Task: estimate the PET-MAD-S 1.6 (machine-learned potential) result for In2Ga3AlAs6 (Pmm2).
Answer: ΔHf -0.43 eV per atom

Q: What does r²SCAN+rVV10 give for PdNiSn4 (R-3m)?
A: The ΔHf is -0.26 eV per atom.

Q: What does PBEsol give for Au2In2BiSb (R3m)?
A: The ΔHf is -0.10 eV per atom.

Q: What does SevenNet-0 (machine-learned potential) give for ordered Mg0.5Cd0.25Hg0.25Se (I-4)?
A: The ΔHf is -0.82 eV per atom.